Calculated properties

compound & space group & system & functional & remark & result \\
\hline
α-cristobalite SiO2(101) with 4.9 single silanols per nm² & - & reaction O-H* + Si(OEt)4 + H2O → O-Si(OEt)3* + EtOH + H2O (first ligand exchange), 1.63 nm² cell & r2SCAN+rVV10 & - & E_HOMO (slab, vs. vacuum, before reaction) -8.31 eV; slab LUMO energy relative to vacuum before the reaction step -1.60 eV; surface-normal dipole of the simulation cell at the TS minus that of the surface before reaction (positive outwards) 0.75 e Å \\
[Ag(NO3)(H2O)3](aq) ⇌ [Ag(NO3)(OH)]⁻(aq) + 2 H2O + H⁺(aq) & - & ligand, in any protonation state: nitrate & ωB97M-V/SMD//B3LYP-D4 with no outer waters and a literature proton hydration energy & this method missed its lab check; the method's mean absolute error on like measurements is 4.1 log units & negative base-10 logarithm of the acid dissociation constant at 25 °C 9.3; standard Gibbs free energy of reaction at 25 °C 53.1 kJ mol⁻¹ \\
monoclinic HfO2 & P21/c & S on O's site next to Si on Hf's site, charge 0, on the O site with 4 Hf at 2.14 to 2.25 Å & r2SCAN & - & q_Bader(O) for one atom 4.0 Å from the defect center -1.35 e; q_Bader(Hf) for one atom 4.1 Å from the defect center 2.64 e \\
SiO2/Si0.5Ge0.5(001) strained to Si & - & Si atom (bonded to 3 O at 1.62 to 1.65 Å and 1 Si at 2.51 Å; 1.3 Å from the defect's centre; 5.3 Å into the amorphous SiO2 from the interface) at an O vacancy (charge 0; 4.5 Å into the amorphous SiO2 from the interface) in a stack & r2SCAN ΔSCF on HSE06 geometries & atoms' shifts narrowly missed their lab check; one small model of the interface; the alloy is an ordered stand-in; the frozen core made Si's shifts 12% too large in test molecules & defect-induced shift in the Si 2p binding energy of the same atom -0.67 eV \\
a shorted capacitor of wurtzite Al0.67Sc0.33N (0001) between Ru-ended RuAl(001) electrodes & - & 8 cation planes thick, ordered alloy with zigzag chains of the rarer cation, CsCl-type RuAl strained to fit the film, abrupt single-domain model, polarized from bottom to top, with one N moved from the film's outermost layer into the electrode at the top interface, one per 83 Å², neutral cell, planes counted from the interface that the polarization points away from & r2SCAN+rVV10 & not checked against measurements; the electrode is strained by up to 5.5% & average cation Bader charge in cation layer 1 2.19 e; average cation Bader charge in cation layer 2 2.23 e; average cation Bader charge in cation layer 3 2.23 e; average cation Bader charge in cation layer 4 2.23 e; average cation Bader charge in cation layer 5 2.23 e; average cation Bader charge in cation layer 6 2.22 e \\
ZrHfO4 & No. 4 & Re_Hf, chemically ordered alloy & r2SCAN & the spin is unsure & number of unpaired electrons per defect of charge -5 0.0; local magnetic moment on the Re atom in charge state +2, within its PAW sphere 0.80 μ_B; local magnetic moment on the Re atom in charge state +1, within its PAW sphere 1.62 μ_B; local magnetic moment on the Re atom in charge state 0, within its PAW sphere 2.47 μ_B; local magnetic moment on the Re atom in charge state -1, within its PAW sphere 1.78 μ_B \\
amorphous 2:1:1 indium-gallium-zinc oxide & - & O atom (bonded to 1 In, 1 Ga and 2 Zn; 3.00 Å from the defect) at an O vacancy with one H 2.3 Å away (charge -1; as H on metal; the missing O was bonded to 1 In, 1 Ga and 1 Zn; the metals nearest to the vacant site are Ga at 1.6 Å, In at 1.8 Å, Zn at 2.6 Å, Zn at 2.9 Å and Ga at 3.4 Å) & HSE06 on r2SCAN geometries & such values missed their lab check; a learned potential made the glass; metals trap two of the electrons, and in HSE06 such forms are almost never as stable as charge +1; the sign means little, as η is near 1 & ¹⁷O QCC (C_Q) 2.82 MHz \\
m-ZrO2 & - & Al_Zr–Al_Zr pair, charge -1, spin 1/2, about C1 symmetry, nucleus: O with 1 Al at 1.96 Å and 2 Zr at 2.02 to 2.04 Å, 2.54 Å from the atom with the most spin & HSE06 & this charge is never the stable one & spin-up minus spin-down p occupation in the atom's PAW sphere 0.028 electrons \\
wurtzite GaN & - & F_i–Be_Ga pair, charge -1, Cs symmetry, local vibrational mode: the 4th highest of 7, in a phonon gap & r2SCAN & - & angle between the c axis and the displacement of the defect Be atom 72 deg \\
SiH3SiH2SiH2 adsorbed on the Si-terminated (110) face of Mo3Si after preadsorption of 3.7 PF3 species per nm² & - & cell cross-section 1.35 nm^2 & optB88-vdW//rev-vdW-DF2 & the same calculation in rev-vdW-DF2 missed its lab check on clean surfaces; an adsorbate has partly split & change in adsorption energy relative to the clean surface (positive = weaker binding) 0.61 eV \\
β-Ga2O3 & - & Cr_Ga, octahedral Ga site, charge state +1, 2 unpaired electrons, no free-carrier scattering, 1×10²⁰ cm⁻³ & r2SCAN + T-matrix and Boltzmann transport & this method missed its lab check on dopants that give free carriers; the defect's scattering is probably a little low; leaves out scattering by the defect's spin or reorientation; the change in the bonds probably reaches beyond the atoms calculated & mode-averaged phonon-defect scattering rate at ν = 1.5 THz 2.2 ns⁻¹; mode-averaged phonon-defect scattering rate at ν = 2 THz 9.9 ns⁻¹; mode-averaged phonon-defect scattering rate at ν = 3 THz 43 ns⁻¹; mode-averaged phonon-defect scattering rate at ν = 4 THz 38 ns⁻¹; mode-averaged phonon-defect scattering rate at ν = 6 THz 45 ns⁻¹ \\
magnesium at the coincidence interface of iridium (111) with silicon-terminated 3C-SiC(111) & - & 1 solute per 0.77 nm², 4:3 surface unit cell match, twist angle 30°, SiC strain 1.9% and 1.9% & RPBE & not checked against measurements; an idealized interface, with no sites tried inside the SiC & minimum segregation energy over all sites, relative to a substitutional site in bulk Ir (negative if bound) -0.58 eV \\
the gas-phase dissociation AsMe2(OtBu) → AsMe(OtBu) + CH3 & - & - & r2SCAN-D4//ωB97X-D3(BJ) & not checked against measurements & dissociation energy at 0 K 2.45 eV \\
CH3CH(CH3)NC(CH3)NC(CH3)CH3* on Al/Cu-terminated θ-CuAl2(101) & - & - & detailed balance with unit sticking on optB88-vdW//rev-vdW-DF2 & the same calculation in rev-vdW-DF2 missed its lab check on binding energies & common logarithm of the desorption rate coefficient k_des in s⁻¹ at 200 °C -4.2; common logarithm of the desorption rate coefficient k_des in s⁻¹ at 300 °C 0.1; common logarithm of the desorption rate coefficient k_des in s⁻¹ at 400 °C 3.0 \\
hexagonal La2O3 & P-3m1 & vanadium (V, which isn't a vacancy) on La's site, charge 0, spin 1, about C3v symmetry & HSE06 & - & total net spin on lanthanum atoms 0.01 electrons; total net spin on oxygen atoms 0.12 electrons; total net spin on vanadium atoms 1.86 electrons \\
ZrO2/SiO2/(001) Si heterostructure & - & O atom (bonded to 2 Si at 1.65 to 1.66 Å with an angle of 142°; 3.0 Å from the defect's centre; 0.1 Å into the Si from the Si/SiO2 interface at the channel's upper face) at interstitial H (charge 0; spin moment 1 μB; 1.3 Å into the amorphous SiO2 from the Si/SiO2 interface at the channel's upper face) in a stack & HSE06 ΔSCF & atoms' shifts narrowly missed their lab check; one small model of the interface; the mean of any spin-split line & defect-induced shift in the O 1s binding energy of the same atom -0.03 eV \\
an extra Ir atom in amorphous ZrSiO4 & - & charge 0, mean over cells' lowest sites & DD-PBE0 on r2SCAN geometries & not checked against measurements; a learned potential made the glass & solution energy relative to a free Ir atom -2.80 eV \\
oxygen-vacancy–nitrogen complex near the interface of Al2O3-capped GaN(0001) & - & 0.8 Å deep in a-Al2O3 on Ga-face GaN (0001), interface 1 & HSE06 & one site in one model; shallow levels aren't counted & most stable defect charge state with the Fermi energy at the valence-band maximum of GaN 1 e; most stable defect charge when the Fermi energy is at the bottom of the GaN conduction band -1 e \\
diamond cubic Si & No. 227 & Bi_Si–Au_Si pair, charge +1, spin 3/2, about C3v symmetry, nucleus: Si with 4 Si at 2.35 to 2.36 Å, 5.92 Å from the atom with the most spin, mean of 6 alike & HSE06 & the ground state is unsure; the isotropic part lacks core polarization & smallest-magnitude principal value of the ²⁹Si hyperfine tensor -4.11 MHz; intermediate-magnitude principal value of the ²⁹Si hyperfine tensor -4.25 MHz; ²⁹Si principal hyperfine coupling constant of largest magnitude -8.67 MHz \\
amorphous GaZnO_x (Ga/Zn = 2/1) & - & Ga atom (bonded to 4 O; 3.89 Å from the defect) at interstitial H (charge -1; as a hydroxyl; nearest metals Ga at 2.3 Å, Zn at 2.4 Å, Ga at 2.5 Å, Ga at 2.5 Å and Zn at 2.7 Å) & LAK on r2SCAN geometries & such values missed their lab check; a learned potential made the glass; metals trap two of the electrons; includes a lasting rearrangement of the glass & ⁷¹Ga QCC (C_Q) -20.6 MHz \\
hydrogen interstitial (H_i) in a-In-Ga-Zn-O with In:Ga:Zn = 1:4:1 & - & sample average & DD-PBE0 + transition-state theory with r2SCAN prefactors & a learned potential made the glass; the activation energy is too high, to judge by measurements & log10 of the defect diffusion coefficient in cm²/s for charge state +1 at 100 °C -19.9; log10 of the defect diffusion coefficient in cm²/s for charge state +1 at 200 °C -16.0; log10 of the defect diffusion coefficient in cm²/s for charge state +1 at 300 °C -13.4 \\
Al2O3 on In0.5Ga0.5As(001) with As termination & - & As atom (bonded to 1 As at 2.47 Å, 1 Ga at 2.51 Å and 2 In at 2.65 to 2.68 Å; bonded to the added As; 6.8 Å into the In0.5Ga0.5As from the interface) at As on Ga's site with added H (charge +1; 8.8 Å into the In0.5Ga0.5As from the interface) in a stack & HSE06 ΔSCF & atoms' shifts narrowly missed their lab check; one small model of the interface; the alloy is an ordered stand-in & ΔBE(As 3d) vs. the interior average of defect-free In0.5Ga0.5As 0.65 eV \\
amorphous In-Zn oxide (In:Zn = 1:1) & - & O atom (bonded to 1 In and 3 Zn; 2.78 Å from the defect) at an O vacancy with one H 4.6 Å away (charge -1; as H on metal; the missing O was bonded to 3 In and 1 Zn; the metals nearest to the vacant site are In at 1.7 Å, In at 2.3 Å, In at 2.5 Å, In at 2.5 Å and Zn at 3.5 Å) & r2SCAN & not checked against measurements; a learned potential made the glass; it may ionize in a larger cell; metals trap two of the electrons, and in HSE06 such forms are almost never as stable as charge +1; without the cell's charged background, about 0.2 eV higher per unit of positive charge; with the core hole its sign may differ & initial-state chemical shift of the O 1s binding energy from its mean in the defect-free film -0.51 eV; initial-state O 1s core-level binding energy shift relative to the same atom in the defect-free structure -0.30 eV \\
outward diffusion of F at the Al/Ir-terminated IrAl(110) surface & - & the most weakly bound atom of an adsorbed layer of 5.9 F atoms/nm² (3 per cell), with the others left on the surface, from its most stable site up to 2.15 Å deep to that on the surface & BEEF-vdW + harmonic transition-state theory on rescaled rev-vdW-DF2 geometries and vibrations & not checked against measurements; a whole plane shifted sideways, so it may depend on the slab's size; the saddle leads to a state with another adatom moved & base-10 logarithm of the rate constant in s⁻¹ at 200 °C 12.6; base-10 logarithm of the rate constant in s⁻¹ at 300 °C 12.7; base-10 logarithm of the rate constant in s⁻¹ at 400 °C 12.7 \\